[rMS-RPBEl] tetragonal LaVO4 (I41/amd), substitutional Al impurity at the vanadium site, 1-in-8 replacement (remark: doubtful: it includes the strain energy of another functional's geometry): substitution energy E_sub = 4.56 eV
[HISS+SOC] IrAl3 (P63/mmc), substitutional Mo impurity at the Ir site, doped with 12.5% molybdenum: average DOS within approximately ±0.4 eV of the Fermi level = 0.108 states/eV per atom
[HSE] Si3C (P-6m2), (11-20) surface, 6.8 Å film: electron affinity = 4.55 eV
[LDA] Ca3Ni4In4 (I-43m), (001) surface, 3.8 Å film: work function φ = 4.45 eV